{"formula": "Ba3AgTeO6F", "sg": "P2_1/m, #11", "xc": "the study of doping limits (r2SCAN, against HSE06's band edges)", "E_pin(p-type) − E_VBM [eV]": -0.09}
{"formula": "BaHfS3", "sg": "Pnma", "xc": "the study of doping limits (r2SCAN, against HSE06's band edges)", "E_pin(p-type) − E_VBM [eV]": -0.29, "n-type doping limit (E_CBM − E_F) [eV]": -0.87}
{"formula": "ThZnAsN", "sg": "P4/nmm", "xc": "the study of doping limits (r2SCAN, against HSE06's band edges)", "E_pin(p-type) − E_VBM [eV]": -0.14, "n-type doping limit (E_CBM − E_F) [eV]": 0.24}
{"formula": "H4TeO5", "sg": "C2/c", "xc": "the study of doping limits (r2SCAN+rVV10, against HSE06's band edges)", "E_pin(p-type) − E_VBM [eV]": 2.06}
{"formula": "BiMgSbO6", "sg": "P42nm", "xc": "the study of doping limits (r2SCAN, against HSE06's band edges)", "E_pin(p-type) − E_VBM [eV]": 0.86, "n-type doping limit (E_CBM − E_F) [eV]": -1.03}
{"formula": "SbAsI6", "sg": "R3", "xc": "the study of doping limits (r2SCAN+rVV10, against HSE06's band edges)", "E_pin(p-type) − E_VBM [eV]": 0.38, "n-type doping limit (E_CBM − E_F) [eV]": 1.26, "doping limit (lesser of n-type and p-type) [eV]": 0.38}
{"formula": "C4H2B3N3", "sg": "R3m, #160", "xc": "the study of doping limits (r2SCAN+rVV10, against HSE06's band edges)", "E_pin(p-type) − E_VBM [eV]": -1.43, "n-type doping limit (E_CBM − E_F) [eV]": 0.27}
{"formula": "Cu2MgSiS4", "sg": "I-4, #82", "xc": "the study of doping limits (r2SCAN, against HSE06's band edges)", "E_pin(p-type) − E_VBM [eV]": 0.45, "n-type doping limit (E_CBM − E_F) [eV]": 1.90}
{"formula": "CuGa2O2(PO4)", "sg": "C2/m, #12", "xc": "the study of doping limits (r2SCAN, against HSE06's band edges)", "E_pin(p-type) − E_VBM [eV]": -0.99}
{"formula": "HgZnSn2P4", "sg": "I-4", "xc": "the study of doping limits (r2SCAN, against HSE06's band edges)", "E_pin(p-type) − E_VBM [eV]": 0.39, "n-type doping limit (E_CBM − E_F) [eV]": -0.24}
{"formula": "ScIn7O12", "sg": "C2/c, #15", "xc": "the study of doping limits (r2SCAN, against HSE06's band edges)", "E_pin(p-type) − E_VBM [eV]": 0.87, "n-type doping limit (E_CBM − E_F) [eV]": -1.62}
{"formula": "Li4TiSe4", "sg": "Pnma, #62", "xc": "the study of doping limits (r2SCAN+rVV10, against HSE06's band edges)", "E_pin(p-type) − E_VBM [eV]": 0.93, "n-type doping limit (E_CBM − E_F) [eV]": 0.94, "doping limit (lesser of n-type and p-type) [eV]": 0.93}
{"formula": "BeZnP4", "sg": "Pbca, #61", "xc": "the study of doping limits (r2SCAN, against HSE06's band edges)", "E_pin(p-type) − E_VBM [eV]": -0.51, "n-type doping limit (E_CBM − E_F) [eV]": -0.57}
{"formula": "Mg12AsTe10Br", "sg": "P-42m, #111", "xc": "the study of doping limits (r2SCAN+rVV10, against HSE06's band edges)", "E_pin(p-type) − E_VBM [eV]": 1.42, "n-type doping limit (E_CBM − E_F) [eV]": 0.98, "doping limit (lesser of n-type and p-type) [eV]": 0.98}
{"formula": "Zn2SnSiN4", "sg": "Pc, #7", "xc": "the study of doping limits (r2SCAN, against HSE06's band edges)", "E_pin(p-type) − E_VBM [eV]": 1.04, "n-type doping limit (E_CBM − E_F) [eV]": 0.24}
{"formula": "CuZr2N3", "sg": "R-3m", "xc": "the study of doping limits (r2SCAN, against HSE06's band edges)", "E_pin(p-type) − E_VBM [eV]": 0.95, "n-type doping limit (E_CBM − E_F) [eV]": 0.09}
{"formula": "half-Heusler NbIrSn", "xc": "the study of doping limits (r2SCAN, against HSE06's band edges)", "E_pin(p-type) − E_VBM [eV]": -0.03, "n-type doping limit (E_CBM − E_F) [eV]": -0.43}
{"formula": "tellurium trioxide (TeO3)", "sg": "Cmcm, #63", "xc": "the study of doping limits (r2SCAN, against HSE06's band edges)", "E_pin(p-type) − E_VBM [eV]": 1.24, "n-type doping limit (E_CBM − E_F) [eV]": -2.14}
{"formula": "half-Heusler ZrNiGe", "xc": "the study of doping limits (r2SCAN, against HSE06's band edges)", "E_pin(p-type) − E_VBM [eV]": -0.36, "n-type doping limit (E_CBM − E_F) [eV]": -1.02}
{"formula": "zircon-type LuVO4", "sg": "I41/amd", "xc": "the study of doping limits (r2SCAN, against HSE06's band edges)", "E_pin(p-type) − E_VBM [eV]": 1.08, "n-type doping limit (E_CBM − E_F) [eV]": -0.85}
{"formula": "Cd4Te2SeS", "sg": "R3m, #160", "xc": "the study of doping limits (r2SCAN+rVV10, against HSE06's band edges)", "E_pin(p-type) − E_VBM [eV]": -0.45, "n-type doping limit (E_CBM − E_F) [eV]": -0.66}
{"formula": "thallium(I) chloride (TlCl)", "sg": "I4_1/amd, #141", "xc": "the study of doping limits (r2SCAN+rVV10, against HSE06's band edges)", "E_pin(p-type) − E_VBM [eV]": -0.18, "n-type doping limit (E_CBM − E_F) [eV]": 0.37}
{"formula": "La2HfTe5", "sg": "Pnma", "xc": "the study of doping limits (r2SCAN+rVV10, against HSE06's band edges)", "E_pin(p-type) − E_VBM [eV]": -0.31, "n-type doping limit (E_CBM − E_F) [eV]": -0.29}
{"formula": "CaHgO2", "sg": "R-3m", "xc": "the study of doping limits (r2SCAN, against HSE06's band edges)", "E_pin(p-type) − E_VBM [eV]": -0.21, "n-type doping limit (E_CBM − E_F) [eV]": 0.07}